formula & space group & system & functional & remark & electron affinity χ from a semilocal functional [eV] & ionization energy (IE) calculated with a semilocal XC functional [eV] \\
\hline
SnTl$_2$O$_3$ & Pnma, No. 62 & (101) surface plane & r²SCAN & - & 3.11 & 4.65 \\
RbPrCdTe3 & Cmcm & (010) surface & r2SCAN+rVV10 & 4f levels left out & 1.83 & 3.56 \\